monoclinic ZrO₂, Rh substitutional on Zr, charge 0, spin 1/2, about C1 symmetry, nucleus: O with 1 Rh at 1.96 Å and 2 Zr at 2.07 to 2.10 Å, 1.96 Å from the atom with the most spin by r²SCAN on HSE06 geometries -> nuclear quadrupole coupling constant of ¹⁷O -6.23 MHz, spin density integrated over the atom's Voronoi cell -0.018 electrons
diamond cubic Si, defect pair of a Si self-interstitial and substitutional As, net spin 0 μB at charge +1 and 1 μB at charge 0 by DD-r²SCAN (remark: it has rearranged away from the named sites) -> ΔQ in the one-dimensional configuration coordinate diagram (+1/0) 7.15 amu^½ Å, ΔR_max between charge states +1 and 0 0.67 Å